First-principles data

| formula | space group | method | remark | CBM effective mass [m_0] |
|---|---|---|---|---|
| Ge2H8NO2P | P21/c | r²SCAN+D3(BJ) | - | 1.19 |
| Rb2FeSe2 | Ibam | r2SCAN meta-GGA | doubtful | 2.14 |
| Mg₂Hg₂SSe₃ | R3m | r2SCAN meta-GGA | - | 0.08 |
| NaNbO₃ | P4mm | r2SCAN meta-GGA | doubtful | 0.45 |